{"compound": "H2YGaO4", "space_group": "Pm", "method": "LDA", "enthalpy of formation [eV per atom]": -2.37}
{"compound": "Na3AgIn2", "space_group": "Fd-3m", "method": "rev-vdW-DF2", "remark": "doubtful: it includes the strain energy of another functional's geometry", "enthalpy of formation [eV per atom]": -0.10}
{"compound": "GaAl5As3P3", "space_group": "Pmm2", "method": "GGA-PBE", "enthalpy of formation [eV per atom]": -0.52}
{"compound": "W2Mo2STe7", "space_group": "Pm", "method": "optB88-vdW", "remark": "doubtful: it includes the strain energy of another functional's geometry", "enthalpy of formation [eV per atom]": -0.15}
{"compound": "chalcopyrite ZnGeP2", "space_group": "I-42d", "method": "r²SCAN+D3(BJ)", "enthalpy of formation [eV per atom]": -0.28, "experiment": "formation enthalpy = -96.7 kJ/mol, or -0.251 eV/atom"}
{"compound": "Mg3ZnS3Se", "space_group": "Pmm2", "method": "PET-OMat-S (machine-learned potential)", "enthalpy of formation [eV per atom]": -1.21}
{"compound": "NbWMo2S8", "space_group": "Pmm2", "method": "rev-vdW-DF2", "enthalpy of formation [eV per atom]": -1.08}
{"compound": "LaYB6C6", "space_group": "R3m", "method": "LDA", "remark": "doubtful: it includes the strain energy of another functional's geometry", "enthalpy of formation [eV per atom]": -0.08}
{"compound": "Na2Bi2S3Te", "space_group": "Cm", "method": "LDA", "remark": "doubtful: it includes the strain energy of another functional's geometry", "enthalpy of formation [eV per atom]": -0.71}
{"compound": "La2TeI2", "space_group": "R-3m", "method": "r²SCAN+D3(BJ)", "remark": "doubtful: it includes the strain energy of another functional's geometry", "enthalpy of formation [eV per atom]": -1.90}
{"compound": "Ga8Te3Se3S2", "space_group": "Pm", "method": "r²SCAN", "remark": "doubtful: it includes the strain energy of another functional's geometry", "enthalpy of formation [eV per atom]": -0.59}
{"compound": "RbKBa6", "space_group": "P-6m2", "method": "RPBE", "enthalpy of formation [eV per atom]": 0.22}
{"compound": "SnPb2Se2Te", "space_group": "Immm", "method": "GGA-PBEsol", "enthalpy of formation [eV per atom]": -0.43}
{"compound": "Pt2Si3", "space_group": "P63/mmc", "method": "PET-OMAD-S (machine-learned potential)", "enthalpy of formation [eV per atom]": -0.58}
{"compound": "Zn4Hf3ZrO12", "space_group": "R3", "method": "SevenNet-l3i5 (machine-learned potential)", "enthalpy of formation [eV per atom]": -2.60}
{"compound": "WS2", "space_group": "P63/mmc", "method": "r²SCAN", "remark": "doubtful: it includes the strain energy of another functional's geometry", "enthalpy of formation [eV per atom]": -0.93, "experiment": "formation enthalpy = -259.4 kJ/mol, or -0.8962 eV/atom (C7, 298.15 K)"}
{"compound": "TiSiC2", "space_group": "R3m", "method": "WC", "remark": "doubtful: it includes the strain energy of another functional's geometry", "enthalpy of formation [eV per atom]": -0.11}
{"compound": "Sn4AsP3", "space_group": "Pm-3m", "method": "PET-OMAD-S (machine-learned potential)", "enthalpy of formation [eV per atom]": -0.07}
{"compound": "MoReS4", "space_group": "Cm", "method": "WC", "remark": "doubtful: it includes the strain energy of another functional's geometry", "enthalpy of formation [eV per atom]": -0.67}
{"compound": "Co8IrAg2Cu", "space_group": "Pm", "method": "r²SCAN", "remark": "doubtful: it includes the strain energy of another functional's geometry", "enthalpy of formation [eV per atom]": 0.21}
{"compound": "MgCdZn2O4", "space_group": "P3m1", "method": "GGA-PBEsol", "enthalpy of formation [eV per atom]": -1.63}
{"compound": "HgSiN2", "space_group": "P3m1", "method": "PET-OMat-S (machine-learned potential)", "enthalpy of formation [eV per atom]": 0.21}
{"compound": "BaZrTe6", "space_group": "Amm2", "system": "2D slab, 1L", "method": "vdW-DF-C09", "remark": "doubtful: it includes the strain energy of another functional's geometry", "enthalpy of formation [eV per atom]": -0.66}
{"compound": "TaNb3N4", "space_group": "C2", "method": "r²SCAN", "enthalpy of formation [eV per atom]": -1.34}
{"compound": "CuClBr", "space_group": "Cm", "method": "PBE+D3(BJ)", "enthalpy of formation [eV per atom]": -0.50}
{"compound": "W3PdGe2Si3", "space_group": "Fmm2", "method": "GGA-PBE", "enthalpy of formation [eV per atom]": 0.03}
{"compound": "MoGeSi", "space_group": "I4mm", "method": "r²SCAN", "remark": "doubtful: it includes the strain energy of another functional's geometry", "enthalpy of formation [eV per atom]": -0.26}
{"compound": "YCl", "space_group": "R-3m", "system": "2D slab, 1L", "method": "rev-vdW-DF2", "enthalpy of formation [eV per atom]": -1.56}
{"compound": "PtPd3Ge2Si2", "space_group": "Pm", "method": "MACE-MPA-0 (machine-learned potential)", "enthalpy of formation [eV per atom]": -0.52}
{"compound": "L12 NbZn3", "method": "PET-OMat-S (machine-learned potential)", "enthalpy of formation [eV per atom]": -0.17}
{"compound": "PbCdHgSn2S5", "space_group": "I4mm", "method": "r²SCAN+rVV10", "enthalpy of formation [eV per atom]": -0.52}
{"compound": "ZrHf2Nb2N5", "space_group": "Imm2", "method": "r²SCAN", "remark": "doubtful: it includes the strain energy of another functional's geometry", "enthalpy of formation [eV per atom]": -1.59}